Computed values

- As1 Cu1 In2 Se2 (I-4m2), -1.5% equibiaxial strain in (001): r2SCAN meta-GGA energy relative to the unstrained structure 2.558 meV per atom, half-trace of the in-plane stress tensor (compression negative) -1.081 GPa
- CaNbVO6 (calcium niobium vanadium oxide) (Cm): rSCAN (remark: doubtful: it includes the strain energy of another functional's geometry) E_mix (ref. CaV2O6 and CaNb2O6, both C2/m) 15.57 meV per atom
- Br2 Ni1 Se6 (P-1): rVV10 (remark: doubtful) average electron effective mass 0.99 m_e
- Ba1 Ca1 Ge4 O10 (P1): DFT (PBEsol) average electron effective mass 0.33 m_e